Simulation summary

HSE03 gives V₅Mo₂ (No. 139) a volume of 13.7 Å³/atom.
r²SCAN gives Sc₃Ni₂Ag (No. 123) a volume of 17.0 Å³/atom.
GGA-PBEsol predicts that In₂BiSb (No. 115) has a GH of 16.19 GPa, a Young's modulus (Voigt–Reuss–Hill average) of 42.65 GPa, an elastic stiffness constant C11 of 63.61 GPa, an elastic stiffness constant C12 of 21.86 GPa, an elastic stiffness constant C13 of 31.62 GPa and an elastic stiffness constant C33 of 53.15 GPa.
r²SCAN gives Sr₂MoO₄ (No. 139) (in the Sr₂VO₄ lattice) an electronic density of states near the Fermi level (within about 0.2 eV) of 0.280 states/eV per atom.